Simulation summary

We ran transition-state theory on optB88-vdW//r2SCAN+rVV10 (no better than guessing on published processes) on the initial uptake of HfCl4 with no inhibitor on TiN(111) having a complete layer of O at the next N positions with H on one O in three, as against amorphous SiO2 with 4.1 OH/nm² (precursor at 10 Pa) (remark: r2SCAN+rVV10 missed its lab check on sticking probabilities; first steps on ideal surfaces, not a film's selectivity; one patch of a glass that a learned potential made; the slab has a lower form; this approach missed its lab check on selectivity; uptake on oxidised TiN may be too high) and found that its log₁₀ of the uptake selectivity ratio, oxidized TiN over SiO2, at 150 °C is 0.0, its log₁₀ of the uptake selectivity ratio, oxidized TiN over SiO2, at 250 °C is 0.0 and its log₁₀ of the uptake selectivity ratio, oxidized TiN over SiO2, at 350 °C is 0.1.